{"compound": "monoclinic HfO2", "space_group": "P21/c", "system": "S on O's site next to Ta on Hf's site, charge 0, spin 1/2, on the O site with 3 Hf at a mean 2.08 Å, about C1 symmetry, nucleus: O with 1 Ta at 2.11 Å and 3 Hf at 2.14 to 2.25 Å, 2.11 Å from the atom with the most spin", "method": "DFT-HSE06", "isotropic ¹⁷O hyperfine coupling a [MHz]": -0.98, "axial ¹⁷O hyperfine coupling b (A∥ = a + 2b) [MHz]": -6.64, "net spin on the atom (in its Voronoi cell) [electrons]": 0.057, "net p spin on the atom (in its PAW sphere) [electrons]": 0.019}